Simulation summary

formula; symmetry; system; method; remark; result
CaAl2O4 (calcium monoaluminate); P2_1/m; -; Boltzmann equation in r2SCAN; -; "share of the lattice thermal conductivity that is tunnelling between modes at 300 K by the Boltzmann equation in r2SCAN 3.25 %; ratio of the best direction's lattice thermal conductivity to the worst's at 300 K by the Boltzmann equation in r2SCAN 1.78; lattice thermal conductivity in its worst direction at 300 K by the Boltzmann equation in r2SCAN 12.14 W/(m K); mean width of the phonons, as a share of their frequency, at 300 K by the Boltzmann equation in r2SCAN 1.06 %; mean lattice thermal conductivity in r2SCAN at 300 K 16.67 W/(m K)"
MgSnP2; I-42d; -; Boltzmann equation in r2SCAN; -; "share of the lattice thermal conductivity that is tunnelling between modes at 300 K by the Boltzmann equation in r2SCAN 1.00 %; ratio of the best direction's lattice thermal conductivity to the worst's at 300 K by the Boltzmann equation in r2SCAN 1.16; lattice thermal conductivity in its worst direction at 300 K by the Boltzmann equation in r2SCAN 18.48 W/(m K); mean width of the phonons, as a share of their frequency, at 300 K by the Boltzmann equation in r2SCAN 0.70 %; mean lattice thermal conductivity at 300 K by the Boltzmann equation in r2SCAN 19.48 W/(m K)"
CaAl2P2; P6_3/mmc; -; r2SCAN+rVV10; -; "density 2.44 g/cm³; energy above competing phases 24 meV/atom; cohesive energy 4.25 eV/atom"
Ba2GaPbN; P2_1/m; -; Boltzmann equation in r2SCAN+rVV10; "without scattering by electrons; metallic, and in good metals electrons carry most of the heat; the lattice part leaves out scattering by electrons, so may be too high"; "ratio of the best direction's lattice thermal conductivity to the worst's at 300 K by the Boltzmann equation in r2SCAN 1.87; lattice thermal conductivity in its worst direction at 300 K by the Boltzmann equation in r2SCAN 1.11 W/(m K); mean lattice thermal conductivity at 300 K by the Boltzmann equation in r2SCAN 1.57 W/(m K)"
Sr9Sn3O2; P-3m1; -; DFT-r2SCAN; -; bulk modulus 38 GPa
NaNdO2; I41/amd; -; PBEsol, with the gap widened to HSE06's; 4f levels left out; "electronic permittivity with the gap widened to HSE06's 3.5; static permittivity with the gap widened to HSE06's 21.8"
MgHgTe2; R3m; start: HSE06; G0W0@HSE06; -; "least direct gap by G0W0 from HSE06 1.29 eV; excess of the least direct gap over the band gap by G0W0 from HSE06 0.00 eV"
Sc3InSe6; R3; -; TASK; -; calculated excess of the least direct gap over the band gap in TASK 0.47 eV
Cd3Te2S; P3m1; -; perturbation theory (r2SCAN); -; electronic permittivity, as AMSET was given it 7.2
SrTa2N3(10-10) slab; P6_3/mcm; -; DFT-r2SCAN; -; work function 2.49 eV
Cu2InAlTeS3; P1; -; strained cells' levels (r2SCAN, without spin-orbit coupling); -; holes' deformation potential 1.3 eV
Ca3YIn4; P4/mmm; -; DFT-r2SCAN; -; "density 4.99 g/cm³; energy above competing phases 4 meV/atom; cohesive energy 3.09 eV/atom; states at Fermi level 0.47 per eV per atom"